Calculated properties

1. diamond cubic Si (Fd-3m), C on Si's site next to a vacancy of Si, in its lowest form at each charge: DD-r²SCAN (remark: the spin is unsure) transition level above valence band (0/-1) 0.60 eV, pressure coefficient of the transition level's height above the valence band (0/-1) -18 meV/GPa, pressure coefficient of the transition level's depth below the conduction band (0/-1) 1 meV/GPa
2. α-quartz SiO2 (P3_221, no. 154), V_O–S_O, net spin 1 μB at charge +1 and 0 μB at charge 0, in a metastable form at charge +1: DD-r²SCAN (remark: one charge is never the lowest (negative U)) transition level above valence band (+1/0) 3.30 eV, transition level below conduction band (+1/0) 7.28 eV
3. hexagonal GaN, Zn_Ga center: DD-RSH-CAM (remark: this method missed its lab check) transition level above valence band (0/-1) 0.68 eV, transition level below conduction band (0/-1) 2.96 eV [measured: GaN (P63mc): defect level above the valence band = 1.42 eV (for Zn, acceptor, deepest of four Zn levels, low-temperature photoluminescence), defect level above the valence band = 1.2 eV (for Zn, acceptor, one of four Zn-related levels)]
4. Hf1 O2 (Pca2_1, no. 29), Si_O center, on the 4a site with 3 Hf + 1 O neighbours at a mean 2.21 Å: r²SCAN with HSE06 band edges (remark: the host's gap may be too narrow) transition level above valence band (0/-2) 4.59 eV, transition level below conduction band (0/-2) 1.49 eV
5. nitrogen adatom on free-standing single-layer 1T-SnS2: HSE06 (remark: the defect holds the carrier little better than the perfect sheet does; the same atoms are lower as another defect; such values missed their lab check) transition level above valence band (+2/+1) 0.25 eV, transition level below conduction band (+2/+1) 2.27 eV, transition level relative to the vacuum level (+2/+1) -7.19 eV
6. interstitial B inside the layer in free-standing monolayer 2H-WS2: HSE06 (remark: the same atoms are lower as another defect; such values missed their lab check) transition level above valence band (+1/0) 1.24 eV, transition level below conduction band (+1/0) 1.12 eV, transition level relative to the vacuum level (+1/0) -4.88 eV, transition level above valence band (0/-1) 1.65 eV, transition level below conduction band (0/-1) 0.72 eV, transition level relative to the vacuum level (0/-1) -4.47 eV
7. ordered Ge0.25Si0.75 (P-4m2, no. 115), Bi_Si center, an ordered alloy, on the 2g site with 2 Si + 2 Ge neighbours at a mean 2.38 Å: r²SCAN with HSE06 band edges + a hydrogenic model with r²SCAN's band mass (remark: spin-orbit coupling matters here, and is left out; this method missed its lab check) transition level above valence band (+1/0) 0.90 eV, transition level below conduction band (+1/0) 0.03 eV
8. bixbyite Dy2O3, B_i center: HSE06 (remark: a lower state may be missing; the host's gap may be too narrow; this method missed its lab check; 4f levels left out) transition level above valence band (+3/+1) 3.89 eV, transition level below conduction band (+3/+1) 1.58 eV, transition level above valence band (+1/0) 4.54 eV, transition level below conduction band (+1/0) 0.94 eV, transition level above valence band (0/-1) 4.87 eV, transition level below conduction band (0/-1) 0.60 eV
9. tetragonal BaTiO3 (P4mm), Ta on Ti's site: HSE06 + a hydrogenic model with r²SCAN's band mass (remark: the perfect host is probably unstable at 0 K; spin-orbit coupling matters here, and is left out; less sure for a partly filled d or f shell; the host's gap is unsure; this method missed its lab check) transition level above valence band (+1/0) 3.37 eV, transition level below conduction band (+1/0) 0.00 eV
10. beta-Si3N4 (P6_3/m, no. 176), H_i–P_Si, net spin 1 μB at charge -1 and 0 μB at charge -2: DD-r²SCAN (remark: it has rearranged away from the named sites; one charge is never the lowest (negative U)) transition level above valence band (-1/-2) 4.76 eV, transition level below conduction band (-1/-2) 2.19 eV
11. HfZrO4 (P21), interstitial Na, an ordered alloy: HSE06 (remark: the carriers may be the host's own; a lower state may be missing; the host's gap may be too narrow; this method missed its lab check) transition level above valence band (+1/0) 5.04 eV, transition level below conduction band (+1/0) 0.71 eV
12. anatase TiO2 (I41/amd), Mg on Ti's site next to N on O's site, in its lowest form at each charge: HSE06 (remark: the pair may not be bound; not checked against measurements) transition level above valence band (0/-3) 2.46 eV, pressure coefficient of the transition level's height above the valence band (0/-3) -11 meV/GPa, pressure coefficient of the transition level's depth below the conduction band (0/-3) 10 meV/GPa
13. In on N's site in free-standing monolayer h-BN: rev-vdW-DF2 (remark: such values missed their lab check) transition level above valence band (+1/0) 0.94 eV, transition level relative to the vacuum level (+1/0) -5.03 eV, transition level above valence band (0/-1) 4.01 eV, transition level relative to the vacuum level (0/-1) -1.96 eV
14. Al7 B1 N8 (Cm, no. 8), C_N center, an ordered alloy, on the 2a site with 1 B + 3 Al neighbours at a mean 1.83 Å: DD-RSH-CAM (remark: a charge may not be stable; this method missed its lab check) transition level above valence band (+1/0) 2.09 eV, transition level below conduction band (+1/0) 3.82 eV, transition level above valence band (0/-1) 2.11 eV, transition level below conduction band (0/-1) 3.80 eV
15. interstitial O in amorphous Ga2O3, at a site where it rests at charge 0 as a peroxide ion, with O bonded to Ga at 1.95 Å, Ga at 2.01 Å, and O bonded to Ga at 2.02 Å, Ga at 2.13 Å: r2SCAN (remark: a learned potential made the glass; not checked against measurements, and a related check on crystals missed; one site in one model) transition level above valence band (0/-2) 1.04 eV
16. 4H-SiC, Ag_Si center, on the hexagonal site of Si, net spin 2 μB at charge -1 and 1 μB at charge -2: DD-r²SCAN (remark: the spin is unsure) transition level above valence band (-1/-2) 2.19 eV, transition level below conduction band (-1/-2) 1.32 eV
17. Ga1 In1 O4 Zn1 (P2/m, no. 10), H_i–Li_Zn, with its cations ordered, net spin 1 μB at charge +1 and 0 μB at charge 0: DD-r²SCAN transition level above valence band (+1/0) 0.79 eV, transition level below conduction band (+1/0) 3.29 eV
18. H_ad–Ti_Mo complex, free-standing 2H-phase MoSe2 single layer: dielectric-dependent range-separated hybrid r²SCAN (remark: the same atoms are lower as another defect; such values missed their lab check) transition level above valence band (0/-1) 0.99 eV, transition level below conduction band (0/-1) 1.45 eV, transition level relative to the vacuum level (0/-1) -5.00 eV
19. wurtzite BeO (P6_3mc, no. 186), Hf_Be center: G0W0@r²SCAN + r²SCAN relaxation energies (remark: spin-orbit coupling matters here, and is left out; less sure for a partly filled d or f shell; an unsure finite-size correction; the host's gap may be too narrow; not converged with the cell's size; not checked against measurements) transition level above valence band (+2/+1) 6.57 eV, transition level above valence band (-1/-3) 9.32 eV, transition level above valence band (-3/-4) 9.62 eV
20. zinc blende GaAs (F-43m, no. 216), F_As center, in its lowest form at each charge: r2SCAN transition level above valence band (+2/0) 0.28 eV, pressure coefficient of the transition level's height above the valence band (+2/0) -67 meV/GPa, pressure coefficient of the transition level's depth below the conduction band (+2/0) 178 meV/GPa
21. O interstitial in 4:2:3 (In:Ga:Zn) amorphous In-Ga-Zn oxide, at a site where it rests at charge 0 as a peroxide ion, with O bonded to Ga at 1.96 Å, In at 2.19 Å, and O bonded to In at 2.09 Å, Zn at 2.19 Å, In at 2.64 Å: HSE06 (remark: a learned potential made the glass; not checked against measurements, and a related check on crystals missed; one site in one model; includes a lasting rearrangement of the glass) transition level above valence band (0/-2) 1.33 eV
22. an adatom of O on free-standing monolayer 1T-PtS2: r²SCAN+rVV10 (remark: such values missed their lab check) transition level above valence band (+1/0) -0.32 eV, transition level below conduction band (+1/0) 2.38 eV, transition level relative to the vacuum level (+1/0) -7.00 eV, transition level above valence band (0/-1) 2.40 eV, transition level below conduction band (0/-1) -0.34 eV, transition level relative to the vacuum level (0/-1) -4.28 eV
23. C1 N4 Si2 (Aea2, no. 41), B_Si center: DD-RSH-CAM (remark: a lower state may be missing; this method missed its lab check) transition level above valence band (+1/0) 0.41 eV, transition level below conduction band (+1/0) 7.06 eV, transition level above valence band (0/-1) 2.60 eV, transition level below conduction band (0/-1) 4.86 eV
24. alpha-GeTe (R3m), Nb on Ge's site: r²SCAN+rVV10 with HSE06 band edges (remark: spin-orbit coupling matters here, and is left out; less sure for a partly filled d or f shell; a charge may not be stable; this method missed its lab check) transition level above valence band (+2/+1) 0.05 eV, transition level below conduction band (+2/+1) 0.67 eV, transition level above valence band (+1/0) 0.22 eV, transition level below conduction band (+1/0) 0.50 eV